First-principles data

[r2SCAN meta-GGA] HfZr3C4 (Pm-3m, No. 221): resistivity at 300 K of a square wire 8 nm wide in r2SCAN = 45.1 μΩ cm
[r2SCAN meta-GGA] Ti3C2N (Immm, No. 71): resistivity at 300 K of a square wire 8 nm wide in r2SCAN = 18.8 μΩ cm
[r2SCAN meta-GGA] Ni3Si4 (R-3m): resistivity at 300 K of a square wire 8 nm wide in r2SCAN = 17.0 μΩ cm
[r2SCAN meta-GGA] Ba2CuZn (P6_3/mmc, No. 194): resistivity at 300 K of a square wire 8 nm wide in r2SCAN = 62.0 μΩ cm